C2/c SrGa₄O₇(100) deposited on P3₁21 Te(10-10); r2SCAN+rVV10 with HSE06 band edges; VBO (SrGa₄O₇ relative to Te) -3.10 eV; CBO (SrGa₄O₇ relative to Te) 0.860 eV
C2/m SrBi2O4(100) on P42/nmc ZrO2(001); r2SCAN+rVV10 with HSE06 band edges; VBO (SrBi₂O₄ relative to ZrO₂) 1.37 eV; CBO (SrBi₂O₄ relative to ZrO₂) -0.788 eV
P6₃/mmc WSe₂(0001) deposited on P3₁21 Se(10-10); r2SCAN+rVV10 with HSE06 band edges; VBO (WSe₂ relative to Se) 0.262 eV; CBO (WSe₂ relative to Se) 0.102 eV
Fd-3m C(100) deposited on Pa-3 MgTe₂(100); r2SCAN+rVV10 with HSE06 band edges; VBO (C relative to MgTe₂) -0.857 eV; CBO (C relative to MgTe₂) 2.71 eV
F-43m SiGe(110) on F-43m YNiSb(110); r2SCAN+rVV10 with HSE06 band edges; VBO (SiGe relative to YNiSb) 0.0561 eV; CBO (SiGe relative to YNiSb) 0.664 eV
C2/c Ta₂O₅(111) deposited on P2₁/c LaVO₄(001); r2SCAN+rVV10 with HSE06 band edges; VBO (Ta₂O₅ relative to LaVO₄) 0.957 eV; CBO (Ta₂O₅ relative to LaVO₄) 0.525 eV
Pnma LaYO3(110) on Fm-3m Li2Te(111); r2SCAN+rVV10 with HSE06 band edges; VBO (LaYO₃ relative to Li₂Te) -1.82 eV; CBO (LaYO₃ relative to Li₂Te) 1.62 eV
I4/mmm OsAl₂(001) deposited on Fm-3m BaS(100), coincidence cell 2; r2SCAN+rVV10 with HSE06 band edges; VBO (OsAl₂ relative to BaS) 2.07 eV; CBO (OsAl₂ relative to BaS) 0.0364 eV
C2/m Zn2V2O7(110) on C2/c ZrMo2O8(11-1); r2SCAN+rVV10 with HSE06 band edges; VBO (Zn₂V₂O₇ relative to ZrMo₂O₈) 0.860 eV; CBO (Zn₂V₂O₇ relative to ZrMo₂O₈) -0.0183 eV
R3m MoS2(0001) on P-4m2 AlInP2(112) [zincblende (110)]; r2SCAN+rVV10 with HSE06 band edges; VBO (MoS₂ relative to AlInP₂) 0.0825 eV; CBO (MoS₂ relative to AlInP₂) -0.694 eV
Pmn2₁ Ag₃PS₄(010) deposited on Fm-3m GeTe(111); r2SCAN+rVV10 with HSE06 band edges; VBO (Ag₃PS₄ relative to GeTe) -1.20 eV; CBO (Ag₃PS₄ relative to GeTe) 0.817 eV
Fm-3m LiI(100) deposited on Fm-3m YN(100); r2SCAN+rVV10 with HSE06 band edges; VBO (LiI relative to YN) -1.72 eV; CBO (LiI relative to YN) 2.18 eV
Pnma Sr₂Si(100) deposited on P-6m2 InSe(0001); r2SCAN+rVV10 with HSE06 band edges; VBO (Sr₂Si relative to InSe) 1.19 eV; CBO (Sr₂Si relative to InSe) 0.885 eV
P-4m2 AlGaAs₂(112) [zincblende (110)] deposited on Fm-3m Ba₂MgWO₆(110); r2SCAN+rVV10 with HSE06 band edges; VBO (AlGaAs₂ relative to Ba₂MgWO₆) 3.19 eV; CBO (AlGaAs₂ relative to Ba₂MgWO₆) 0.654 eV
Fm-3m Na₂S(110) deposited on P-62m CaP(10-10); r2SCAN+rVV10 with HSE06 band edges; VBO (Na₂S relative to CaP) -2.56 eV; CBO (Na₂S relative to CaP) -0.000589 eV
P4₁2₁2 TeO₂(110) deposited on P-3m1 Sm₂O₂S(0001); r2SCAN+rVV10 with HSE06 band edges (remark: 4f levels left out); VBO (TeO₂ relative to Sm₂O₂S) -0.665 eV; CBO (TeO₂ relative to Sm₂O₂S) -0.473 eV
P6₃/mmc Li₃P(0001) deposited on F-43m ZnS(110); r2SCAN+rVV10 with HSE06 band edges; VBO (Li₃P relative to ZnS) 1.42 eV; CBO (Li₃P relative to ZnS) -0.703 eV
P-3m1 Ag₂BaS₂(0001) deposited on P-3m1 BaMg₂P₂(0001); r2SCAN+rVV10 with HSE06 band edges; VBO (Ag₂BaS₂ relative to BaMg₂P₂) -0.783 eV; CBO (Ag₂BaS₂ relative to BaMg₂P₂) -0.552 eV
Fd-3m Ge(111) deposited on Cccm SrGa₂Te₄(110), coincidence cell 2; r2SCAN+rVV10 with HSE06 band edges; VBO (Ge relative to SrGa₂Te₄) 1.02 eV; CBO (Ge relative to SrGa₂Te₄) 0.839 eV
F-43m InSb(111)A on P-3m1 TiS2(0001); r2SCAN+rVV10 with HSE06 band edges; VBO (InSb relative to TiS₂) 0.448 eV
Pm-3m CsPbCl₃(100) deposited on I-4 ZnGa₂Te₄(001); r2SCAN+rVV10 with HSE06 band edges; VBO (CsPbCl₃ relative to ZnGa₂Te₄) -0.291 eV; CBO (CsPbCl₃ relative to ZnGa₂Te₄) -0.278 eV
R-3m Sr₃V₂O₈(0001) deposited on P4₂/mnm NiF₂(101), coincidence cell 2; r2SCAN+rVV10 with HSE06 band edges; VBO (Sr₃V₂O₈ relative to NiF₂) 1.31 eV; CBO (Sr₃V₂O₈ relative to NiF₂) 0.550 eV
P42/nmc Zn3P2(001) on P63/mmc YSF(10-10), fit 2; r2SCAN+rVV10 with HSE06 band edges; VBO (Zn₃P₂ relative to YSF) 2.17 eV; CBO (Zn₃P₂ relative to YSF) -0.188 eV
P4mm PbTiO₃(210) deposited on P4/nmm CaHBr(001); r2SCAN+rVV10 with HSE06 band edges; VBO (PbTiO₃ relative to CaHBr) 0.971 eV; CBO (PbTiO₃ relative to CaHBr) -1.33 eV